Computed values

1. TiRhZn (P3̄m1, No. 164): GGA-PBEsol volume 14.2 A^3/atom
2. Mg₅ZnS₅Se (R3, No. 146): HSE crystallographic density D_x 2.597 g/cc, average nearest-neighbour interatomic distance 2.420 angstrom, lattice parameter a 6.975 angstrom, c lattice constant 19.40 angstrom, average distance from Zn to its 4 nearest neighbors 2.379 angstrom, average distance from Mg to its 4 nearest neighbors 2.470 angstrom
3. Na₂RaSnSe₄ (I4̄2m, No. 121): HSE electron effective mass 0.25 m0
4. La₄CoBi₂ (I4/mmm, No. 139), (100) surface plane, 7.4 Å slab: SOGGA vacuum work function 2.95 eV
5. Cu₂AgIn₂Sn (P4̄m2, No. 115): r²SCAN computed band gap E_g 0.00 eV
6. Zr₄Zn₂O (P1̄, No. 2): MS1 D(E) averaged from about 0.4 eV below to about 0.4 eV above E_F 0.765 states/eV per atom
7. ZrNb₂CN₂ (P3̄m1, No. 164), Pb atom occupying a Zr lattice site, on 1 of 4 sublattice sites: GGA-PBEsol substitutional energy 6.81 eV
8. PdTe₄ (Pmna, No. 53), P atom occupying a Te lattice site (4-fold site), on 1 of 32 sublattice sites: HSE06+D3(BJ) (remark: doubtful: it includes the strain energy of another functional's geometry) substitutional energy 0.71 eV
9. TiSi (Cmcm, No. 63), (010) surface plane, 4.7 Å slab: GGA-PBEsol vacuum work function 3.72 eV
10. In₄HgSe₃ (Pmn2₁, No. 31), (110) surface plane, 12.0 Å slab: HISS computed direct band gap 0.795 eV
11. MgRh₂Si (Cmcm, No. 63), (001) surface plane, 7.0 Å slab: HSE vacuum work function 3.81 eV
12. Ag₃Ga₂Al₆ (R3̄m, No. 166), neutral Al-site vacancy (next to 9 Al and 3 Ga), supercell size: 44 atoms: r²SCAN avg. 1NN radial relaxation around the defect (+ outward, − inward) -0.058 angstrom, largest atomic shift in the host crystal 0.131 angstrom
13. Nb₂MoZn (P4/mmm, No. 123): GGA-PBEsol elastic stiffness constant C13 143.8 GPa, elastic stiffness constant C33 242.0 GPa, elastic stiffness constant C44 80.56 GPa, VRH Poisson's ratio 0.319, polycrystalline P-wave velocity 5.720 km/s, transverse elastic wave velocity in the polycrystal 2.951 km/s
14. Ti₆TaSiC₄ (P6̄m2, No. 187), neutral C-site vacancy (site 1 of 2), supercell size: 48 atoms: HSE D(E) averaged from about 0.4 eV below to about 0.4 eV above E_F 0.387 states/eV per atom
15. HfTiNbSn, (110) thin film, ca. 12 Å thick, outermost tin exchanged for indium: HSE vacuum work function 4.51 eV
16. NbS2H (R3m), sheet, 2 layers: HSE06+D3 electron affinity (EA) 4.03 eV
17. MgSnIn₄S₈ (R3m, No. 160), neutral S-site vacancy (next to 2 In, 1 Mg and 1 Sn), 28-atom supercell, elemental reference states: GGA-PBEsol defect formation enthalpy ΔH_f 1.73 eV
18. RbLiSnCl₆ (P312, No. 149), (112̄0) surface plane, 13.0 Å slab: HSE12 computed band gap E_g 3.34 eV
19. ordered W₀.₅Mo₀.₅Ge₀.₅Si₁.₅ (Cmcm, No. 63), Ga atom occupying a Ge lattice site, 16.7% Ga-doped: HSE D(E) averaged from about 0.4 eV below to about 0.4 eV above E_F 0.144 states/eV per atom
20. CoPd₂Ni₄ (R3m, No. 160), (112̄0) surface plane, 5.1 Å slab: r²SCAN D(E) averaged from about 0.2 eV below to about 0.2 eV above E_F 0.843 states/eV per atom, spin polarisation in the vicinity of the Fermi level -60.45 %, highest spin magnetic moment among all atomic sites 2.166 μB
21. Ir₂Co₅ (C2/m, No. 12), (001) surface plane, 11.2 Å slab: r²SCAN average nearest-neighbour interatomic distance 2.484 angstrom, film thickness t from the outermost nuclear positions 10.21 angstrom, minimum nearest-neighbour distance 2.385 angstrom
22. In₂GeGa₂Te₅ (Cm, No. 8), Pb atom occupying a Ga lattice site (site 2 of 2), on 1 of 6 sublattice sites: r2SCAN+SOC (remark: doubtful: it includes the strain energy of another functional's geometry) substitutional energy -0.22 eV
23. TiNb₂Mo₃ (Cmm2, No. 35), (100) surface plane, 9.5 Å slab: HSE computed band gap E_g 0.00 eV
24. wadsleyite (Mg₂SiO₄) (Imma, No. 74), Bi atom occupying a Mg lattice site (site 1 of 3), on 1 of 8 sublattice sites: MACE-MPA-0 (machine-learned potential) substitutional energy 6.64 eV